{"formula": "α-Al2O3", "sg": "R-3c", "case": "Hf on Al's site next to interstitial O, charge +2, spin 1/2, about C1 symmetry, nucleus: O with 4 Al at 1.87 to 2.03 Å, 3.55 Å from the atom with the most spin", "xc": "HSE06", "integrated p spin density inside the atomic PAW sphere [electrons]": 0.014}
{"formula": "monoclinic hafnia", "sg": "P21/c", "case": "(Cu_{i} + Al_{Hf}) complex, charge +3, spin 1/2, about C1 symmetry, nucleus: O with 1 Al at 2.03 Å, 3 Hf at 2.22 to 2.70 Å and 1 Cu at 2.36 Å, 2.47 Å from the atom with the most spin", "xc": "HSE06", "integrated p spin density inside the atomic PAW sphere [electrons]": 0.086}